Simulation summary

compound  symmetry  case  method  remark  electron effective mass [m₀]
WMo3Te8  Pmm2  -0.8% biaxial strain in the (010) plane  rev-vdW-DF2  doubtful  0.46
Ge$_{2}$HfSiN$_{4}$O$_{2}$  No. 1  +1% uniaxial strain along [010]  GGA-PBE  -  0.44
Mg$_{2}$GeSiN$_{4}$  No. 7  -  LDA  -  0.32
Zn2Hg2S3Se  Pmm2  -  GGA-PBE  doubtful: the gap is so narrow that the bands may be inverted  0.04
SnSi$_{4}$C$_{5}$  No. 8  -  optB88-vdW  -  0.29
GaTe  -  sheet, -0.75% biaxial strain in its plane  WC  -  0.28
Zr$_{2}$HfSr$_{3}$O$_{9}$  No. 65  -  GGA-PBE  -  0.50
ZnHg$_{2}$Te$_{3}$  No. 5  +1% uniaxial strain along [100]  r2SCAN+SOC  -  0.24
ZnCdS$_{2}$  No. 115  at 1.5 GPa  GGA-PBE  -  0.16
SnPbBr4  P2/m  +1.8% shear strain between [010] and [001]  SCAN  -  0.41
Al4P2AsSb  R3m  -  GGA-PBEsol  doubtful: the gap is so narrow that the bands may be inverted  0.33
SnTi$_{2}$Ba$_{3}$O$_{9}$  No. 65  at 10 GPa  GGA-PBE  doubtful  1.46